Computed values

Q: What does r²SCAN give for Ba2OTe (P4/nmm)?
A: The theoretical smallest direct gap is 2.189 eV.
In the lab, Ba2OTe (P4/nmm) shows an optical gap of 3.0 eV (approximate value).

Q: What does GW (G0W0@r2SCAN) give for GaBN2 (P3m1) (biaxially strained by -1% in the (0001) plane)?
A: The theoretical smallest direct gap is 4.920 eV.